Formula  System  Functional  Remark  Result
transition state of the gas-phase oxygen transfer MoI4 + N2O → MoOI4 + N2  singlet path  ωB97X-D3(BJ)  spin-contaminated  breaking N–O bond length 1.43 Å; MBO(N–O) for the breaking bond 0.78; interatomic distance R(Mo-O) of the incipient bond 1.97 Å; MBO of the forming Mo–O bond 0.81
transition state of the gas-phase oxygen transfer Ru(chd)(CO)2 + N2O → RuO(chd)(CO)2 + N2  singlet path; chd: 1,3-cyclohexadiene  ωB97X-D3(BJ)  -  breaking N–O bond length 1.58 Å; MBO(N–O) for the breaking bond 0.62; interatomic distance R(Ru-O) of the incipient bond 2.01 Å; MBO of the forming Ru–O bond 0.66
gaseous BrNO⁺  doublet, cation of: nitrosyl bromide  ωB97X-D3(BJ)  -  N–O distance 1.071 Å; N–Br distance 2.667 Å; θ(Br–N–O) 115 deg